First-principles data

Task: estimate the DFT-PBEsol result for LaScOTe2 [P4/nmm, No. 129] (remark: doubtful).
Answer: DOS near EF (about ±0.4 eV) 0.253 states/eV per atom

Q: What does DFT (LDA) give for Re2SSe3 [P-3m1, No. 164]?
A: The DOS near EF (about ±0.4 eV) is 0.632 states/eV per atom.

Task: estimate the DFT (LDA) result for ZrPd6Pt2 intermetallic [Immm, No. 71].
Answer: DOS near EF (about ±0.4 eV) 0.891 states/eV per atom

Q: What does BEEF-vdW give for hexagonal Laves phase ZrAl2?
A: The DOS near EF (about ±0.4 eV) is 0.385 states/eV per atom.

Task: estimate the DFT-PBEsol result for TiRu2Al [R-3m] (on the lattice of MnRu2Al).
Answer: DOS near EF (about ±0.4 eV) 0.765 states/eV per atom and highest Gamma-point phonon wavenumber of the calculated cell 370.8 cm^-1

Q: What does DFT-HSE06 give for the magnesium nickel palladium antimonide Mg3Ni4Pd2Sb3 [Imm2, No. 44]?
A: The DOS near EF (about ±0.4 eV) is 0.281 states/eV per atom and the ΔH_mix relative to MgPd2Sb (Fm-3m) and MgNi2Sb (Fm-3m) is 23.50 meV/atom.

Q: What does DFT-PBEsol give for GeMoO4 [I41md]?
A: The DOS near EF (about ±0.4 eV) is 0.335 states/eV per atom, the spin polarization P close to the Fermi level is 7.57 %, the GH is 110.7 GPa, the Young's modulus (Voigt–Reuss–Hill average) is 285.4 GPa, the elastic constant C11 is 437.0 GPa and the elastic constant C12 is 37.52 GPa.

Task: estimate the DFT-HSE06 result for PdNi2Zn3 intermetallic [P4/mmm, No. 123].
Answer: DOS near EF (about ±0.4 eV) 0.251 states/eV per atom

Task: estimate the rSCAN result for the calcium niobium oxide CaNbO3 [Imma, No. 74].
Answer: DOS near EF (about ±0.4 eV) 0.334 states/eV per atom

Q: What does optB88-vdW give for HfTi4S4Se6 [P3m1, No. 156]?
A: The DOS near EF (about ±0.4 eV) is 0.349 states/eV per atom.

Task: estimate the PBEsol+SOC result for Sc3Ru2Ni [P4/mmm].
Answer: DOS near EF (about ±0.4 eV) 0.585 states/eV per atom

Task: estimate the mBEEF result for B7N6Sb [R3m].
Answer: DOS near EF (about ±0.4 eV) 0.059 states/eV per atom

Q: What does DFT-r2SCAN give for the zirconium titanium nitride ZrTi7N4 [Imm2, No. 44]?
A: The DOS near EF (about ±0.4 eV) is 0.473 states/eV per atom, the highest Gamma-point phonon wavenumber of the calculated cell is 628.0 cm^-1 and the ΔH_mix relative to Zr2N (P42/mnm) and Ti2N (P42/mnm) is 31.38 meV/atom.

Task: estimate the rMS-RPBEl result for PtAuAl4 [P4/mmm] (remark: doubtful).
Answer: DOS near EF (about ±0.4 eV) 0.387 states/eV per atom

Task: estimate the DFT (LDA) result for the iridium gallium oxide IrGaO4 [Cmmm, No. 65].
Answer: DOS near EF (about ±0.4 eV) 0.521 states/eV per atom

Q: What does vdW-DF give for the titanium silicide TiSi2 [P2_1/m, No. 11]?
A: The DOS near EF (about ±0.4 eV) is 0.287 states/eV per atom.

Task: estimate the r²SCAN+rVV10 result for the iron ruthenium silicide Fe3RuSi4 [Im-3m, No. 229] (remark: doubtful: the average over energy may be far from the value at the Fermi level itself, and can even change the other way).
Answer: DOS near EF (about ±0.4 eV) 0.313 states/eV per atom

Task: estimate the DFT-HSE06 result for the barium iron bismuth oxide Ba3FeBi2O9 [P-3m1, No. 164] (6 GPa).
Answer: DOS near EF (about ±0.4 eV) 0.058 states/eV per atom, spin polarization P close to the Fermi level -38.12 % and maximum site-projected spin moment 4.084 μ_B

Q: What does DFT (LDA) give for the nickel tin germanide Ni4Sn5Ge3 [P-43m, No. 215] (+1.6% axial strain in the [001] direction) (remark: doubtful)?
A: The DOS near EF (about ±0.4 eV) is 0.360 states/eV per atom.

Q: What does HSE06+D3(BJ) give for Cd2N2SeS5 [P1, No. 1]?
A: The DOS near EF (about ±0.4 eV) is 0.127 states/eV per atom and the ΔH_mix relative to CdNSe3 (R-3) and CdNS3 (R-3) is -0.267 meV/atom.

Task: estimate the DFT-r2SCAN result for the cobalt aluminum silicide Co2AlSi3 [Pn-3m, No. 224].
Answer: DOS near EF (about ±0.4 eV) 0.481 states/eV per atom, GH 72.99 GPa, Young's modulus (Voigt–Reuss–Hill average) 192.6 GPa, highest Gamma-point phonon wavenumber of the calculated cell 393.8 cm^-1, ΔH_mix relative to CoSi2 (Fm-3m) and CoAl2 (Fm-3m) -25.39 meV/atom and Poisson's ratio νH in the Hill approximation 0.319

Q: What does r²SCAN+D3(BJ)-ATM+SOC give for Sc6In4GaSn [I4/mmm]?
A: The DOS near EF (about ±0.4 eV) is 0.842 states/eV per atom.

Q: What does DFT (LDA) give for Sc6Pd4AlIn intermetallic [I4/mmm, No. 139]?
A: The DOS near EF (about ±0.4 eV) is 0.745 states/eV per atom.

Task: estimate the DFT (LDA) result for AlB2-type ScB2 [P6/mmm, No. 191].
Answer: DOS near EF (about ±0.4 eV) 0.294 states/eV per atom

Task: estimate the optPBE-vdW result for Zn4In3HgAl4 intermetallic [I4mm, No. 107] (remark: doubtful).
Answer: DOS near EF (about ±0.4 eV) 0.353 states/eV per atom

Task: estimate the DFT-r2SCAN result for Ti3MoCuNi intermetallic [I4/mmm, No. 139] (+1% biaxial strain parallel to (110)).
Answer: DOS near EF (about ±0.4 eV) 1.056 states/eV per atom, ΔE vs. the undeformed cell 1.482 meV/atom and average in-plane normal stress (+ tensile, − compressive) 1.727 GPa

Q: What does r²SCAN-L give for TaNbPt2Pd8 [C2/m]?
A: The DOS near EF (about ±0.4 eV) is 0.653 states/eV per atom.

Task: estimate the DFT (LDA) result for Al3Te2Se [C2/m].
Answer: DOS near EF (about ±0.4 eV) 0.389 states/eV per atom

Q: What does DFT (LDA) give for L10 PdZn [P4/mmm, No. 123]?
A: The DOS near EF (about ±0.4 eV) is 0.322 states/eV per atom.

Task: estimate the DFT-PBEsol result for Ta2Mn2IrRh3 intermetallic [Fmmm, No. 69].
Answer: DOS near EF (about ±0.4 eV) 0.804 states/eV per atom, spin polarization P close to the Fermi level -23.22 %, GH 132.0 GPa, Young's modulus (Voigt–Reuss–Hill average) 337.2 GPa, highest Gamma-point phonon wavenumber of the calculated cell 251.2 cm^-1 and maximum site-projected spin moment 2.291 μ_B

Task: estimate the DFT-HSE06 result for the hafnium titanium germanide HfTiGe [Ima2, No. 46].
Answer: DOS near EF (about ±0.4 eV) 0.367 states/eV per atom, highest Gamma-point phonon wavenumber of the calculated cell 296.1 cm^-1 and ΔH_mix relative to Hf2Ge (I4/mcm) and Ti2Ge (I4/mcm) 32.52 meV/atom

Task: estimate the DFT-PBEsol result for YAuCuIn intermetallic [Imm2, No. 44].
Answer: DOS near EF (about ±0.4 eV) 0.380 states/eV per atom and highest Gamma-point phonon wavenumber of the calculated cell 177.4 cm^-1